DFT results

pyrochlore Ca2Ta2O7, Se_O (next to 2 Ta), 1 in 28 | r2SCAN+D3(BJ)-ATM | ΔE_sub 6.13 eV
Co2ZrSi2 [I4/mmm], Be substituting for Co, 1 in 10 | DFT-HSE06 | ΔE_sub 0.79 eV
NaRuBi2O6 [#146], Se_O (3-fold site), 1 in 18 | MACE-MPA-0 (machine-learned potential) | ΔE_sub 2.84 eV
SrHfP2O8 [C2/m], Ge substituting for P, 1 in 6 | DFT-HSE06 | ΔE_sub 5.32 eV
SrAg2Si2 [I4/mmm], La substituting for Sr, 1 in 5 | PET-OMAD-S (machine-learned potential) | ΔE_sub -0.90 eV
Ca2CdBi2 [#36], Zn_Cd, 1 in 6 | DFT-PBEsol | ΔE_sub 0.13 eV
Ti2MoAl5 [#123], Hf_Ti (site 2 of 2), 1 in 8 | r2SCAN+SOC | ΔE_sub 0.29 eV
VMnRuCo [F-43m], W substituting for Mn, 1 in 8 | PET-OMat-S (machine-learned potential) | ΔE_sub 0.45 eV